| compound | symmetry | case | theory | E_surf [J/m2] |
|---|---|---|---|---|
| rhombohedral RhIrSe3 | R3c, rhombohedral | (10-11) face | r2SCAN+rVV10 | 1.3 |